First-principles data

| Formula | Case | Method | Remark | Result |
|---|---|---|---|---|
| a-HfO2 slab with 6.7 surface OH per nm² | methoxo(methyl)bis(methylcyclopentadienyl)hafnium adsorbed on a full inhibitor layer of trimethoxy(propyl)silane (bound by Si(nPr)(OMe)3 + H* → SiC5H13O2* + CH4O; 2.5 per nm²), less one molecule per cell,, 1.19 nm² of surface per supercell | r2SCAN+rVV10 | one patch of a glass that a learned potential made | nearest-neighbor distance from the molecule's H to surface O 2.34 angstrom; Hf height of the precursor above the pristine layer's top heavy atom 0.6 angstrom; Q_Bader(adsorbate) 0.00 e |
| surface-methylated a-SiO2 mimicking SiOCH (per nm²: 2.8 Si-CH3, 1.4 OH) with O-WF5* grafted by reaction of WF6 at O-H* (byproduct HF) | H2 adsorbed, 1.45 nm² of surface per supercell | r2SCAN+rVV10 | one patch of a glass that a learned potential made; the slab may have a lower form | nearest-neighbor distance from the molecule's H to surface O 2.85 angstrom; Q_Bader(adsorbate) 0.00 e |
| amorphous Al2O3 with 7.2 OH per nm² | H2 adsorbed on a full inhibitor layer of iodoethane (bound by EtI + H* → C2H5* + HI; 4.5 per nm²), 1.11 nm² cell | r2SCAN+rVV10 | one patch of a glass that a learned potential made; the slab has a lower form | nearest-neighbor distance from the molecule's H to surface O 2.67 angstrom; Q_Bader(adsorbate) 0.00 e |
| amorphous WO3 with 4.1 OH per nm² (a model of tungsten's native oxide), carrying the product of O-H* + MoO2Cl2 → O-MoO2Cl* + HCl | H2 adsorbed, 1.46 nm² cell | r2SCAN+rVV10 | one patch of a glass that a learned potential made; the precursor's own reaction is doubtful | nearest-neighbor distance from the molecule's H to surface O 2.84 angstrom; Q_Bader(adsorbate) 0.00 e |